Calculated properties

| formula | space group | method | result |
|---|---|---|---|
| Y2Te3S2 | Cmcm | r2SCAN | spin polarisation of the current, negative for the minority spin 0.00 %; lowest plasma frequency of any direction 0.03 eV; highest plasma frequency of any direction 7.67 eV; resistivity times mean free path 20.8 10⁻¹⁶ Ω m²; resistivity times mean free path, along the best axis 13.6 10⁻¹⁶ Ω m²; root-mean-square Fermi velocity 15.46 10⁵ m/s |
| Mg2PbN | Cmcm | r2SCAN | spin polarisation of the current, negative for the minority spin 0.00 %; lowest plasma frequency of any direction 1.26 eV; highest plasma frequency of any direction 5.73 eV; resistivity times mean free path 23.0 10⁻¹⁶ Ω m²; resistivity times mean free path, along the best axis 13.7 10⁻¹⁶ Ω m²; resistivity times mean free path, along the worst axis 270.0 10⁻¹⁶ Ω m² |
| β1-AlCu3 | No. 225 | r2SCAN | spin polarisation of the current, negative for the minority spin 0.00 %; lowest plasma frequency of any direction 9.25 eV; highest plasma frequency of any direction 9.25 eV; resistivity times mean free path 7.2 10⁻¹⁶ Ω m²; resistivity times mean free path, along the best axis 7.2 10⁻¹⁶ Ω m²; resistivity times mean free path, along the worst axis 7.2 10⁻¹⁶ Ω m² |
| Au5CdSi | No. 8 | r2SCAN | spin polarisation of the current, negative for the minority spin 0.00 %; lowest plasma frequency of any direction 5.11 eV; highest plasma frequency of any direction 6.23 eV; resistivity times mean free path 15.8 10⁻¹⁶ Ω m²; resistivity times mean free path, along the best axis 13.4 10⁻¹⁶ Ω m²; resistivity times mean free path, along the worst axis 18.9 10⁻¹⁶ Ω m² |
| MoNO | No. 109 | r2SCAN | spin polarisation of the current, negative for the minority spin 0.00 %; lowest plasma frequency of any direction 2.42 eV; highest plasma frequency of any direction 5.08 eV; resistivity times mean free path 13.4 10⁻¹⁶ Ω m²; resistivity times mean free path, along the best axis 10.3 10⁻¹⁶ Ω m²; resistivity times mean free path, along the worst axis 32.8 10⁻¹⁶ Ω m² |
| Na7CN2 | C2/m | r2SCAN | spin polarisation of the current, negative for the minority spin 0.00 %; highest plasma frequency of any direction 4.73 eV; resistivity times mean free path 27.4 10⁻¹⁶ Ω m²; resistivity times mean free path, along the best axis 18.4 10⁻¹⁶ Ω m²; root-mean-square Fermi velocity 7.79 10⁵ m/s; plasma frequency along a 4.73 eV |
| Er15Ga2Si14 | No. 71 | r²SCAN+rVV10 | spin polarisation of the current, negative for the minority spin 0.00 %; root-mean-square Fermi velocity 4.44 10⁵ m/s; lowest plasma frequency of any direction 1.76 eV; resistivity times mean free path 20.0 10⁻¹⁶ Ω m²; resistivity times mean free path, along the best axis 8.5 10⁻¹⁶ Ω m²; resistivity times mean free path, along the worst axis 73.0 10⁻¹⁶ Ω m² |
| Ca2KP6Pt4Sr2Zn2 | No. 164 | r2SCAN | spin polarisation of the current, negative for the minority spin 0.00 %; lowest plasma frequency of any direction 0.07 eV; highest plasma frequency of any direction 5.65 eV; resistivity times mean free path 17.8 10⁻¹⁶ Ω m²; resistivity times mean free path, along the best axis 11.9 10⁻¹⁶ Ω m²; root-mean-square Fermi velocity 6.57 10⁵ m/s |
| hafnium trifluoride (HfF3) | No. 221 | r²SCAN+rVV10 | spin polarisation of the current, negative for the minority spin 81 %; root-mean-square Fermi velocity 4.26 10⁵ m/s; lowest plasma frequency of any direction 3.38 eV; resistivity times mean free path 18.6 10⁻¹⁶ Ω m²; resistivity times mean free path, along the best axis 18.6 10⁻¹⁶ Ω m²; resistivity times mean free path, along the worst axis 18.6 10⁻¹⁶ Ω m² |
| VZr | No. 221 | r2SCAN | spin polarisation of the current, negative for the minority spin 0.00 %; lowest plasma frequency of any direction 3.33 eV; highest plasma frequency of any direction 3.33 eV; resistivity times mean free path 19.7 10⁻¹⁶ Ω m²; resistivity times mean free path, along the best axis 19.7 10⁻¹⁶ Ω m²; resistivity times mean free path, along the worst axis 19.7 10⁻¹⁶ Ω m² |
| CaMg2Pd | No. 63 | r2SCAN | spin polarisation of the current, negative for the minority spin 0.00 %; lowest plasma frequency of any direction 4.49 eV; highest plasma frequency of any direction 6.27 eV; resistivity times mean free path 13.2 10⁻¹⁶ Ω m²; resistivity times mean free path, along the best axis 10.1 10⁻¹⁶ Ω m²; resistivity times mean free path, along the worst axis 17.7 10⁻¹⁶ Ω m² |
| Se4Te3 | No. 15 | r²SCAN+rVV10 | spin polarisation of the current, negative for the minority spin 0.00 %; root-mean-square Fermi velocity 4.67 10⁵ m/s; lowest plasma frequency of any direction 1.61 eV; resistivity times mean free path 39.2 10⁻¹⁶ Ω m²; resistivity times mean free path, along the best axis 22.4 10⁻¹⁶ Ω m²; resistivity times mean free path, along the worst axis 86.6 10⁻¹⁶ Ω m² |